Calculated properties

[DFT-HSE06] Ba4Cu8TeSe7 (space group No. 6) (remark: doubtful: it includes the strain energy of another functional's geometry): mixing energy relative to BaCu2Te2 and BaCu2Se2 in the Pnma structure = 14.47 meV atom⁻¹
[rVV10] HfTi2Se6 (space group No. 162): DOS near E_F (about ±0.2 eV) = 0.274 states/eV per atom, G_VRH = 22.66 GPa, Hill-averaged Young's modulus = 56.55 GPa, c11 = 108.2 GPa, c12 = 26.24 GPa, c13 = 15.15 GPa
[DFT-r2SCAN] Hf3Ru2Ni (space group P4/mmm), (110) surface, 11.3 Å film: E_surf = 2.14 J m-2
[MACE-MPA-0 (machine-learned potential)] Mn3CoNi4Al8 (space group No. 139): aggregate shear-wave velocity V_S = 3.518 km s⁻¹, θ_D from elastic constants = 505.7 K